| formula | system | theory | remark | net growth per cycle (GPC) of Rh at 100 °C [atoms/nm²] | net growth per cycle (GPC) of Rh at 200 °C [atoms/nm²] |
|---|---|---|---|---|---|
| Rh(acac)(CO)2/O2 thermal ALD of Rh on Rh(111) with an additional CH3OH pulse after the O2 step of each cycle | doses: 10 Pa for 2 s then 100 Pa for 10 s then 100 Pa for 10 s, with 5 s purges, acac: acetylacetonate | a mean-field microkinetic model on r2SCAN+rVV10//rev-vdW-DF2 (worse than guessing on published processes) | this model missed its lab check; depends on steps whose barriers are unknown; the model has no sink for the precursor's carbon, so any that stays limits growth; the slab's lower magnetic state isn't used; self-limited growth, with solid C favoured | 0.18 | 2.3 |